Crystal  Space group  Functional  Volume [Å3/atom]
Ga4Al3N5P2  Cm  PET-MAD-S 1.6 (machine-learned potential)  13.2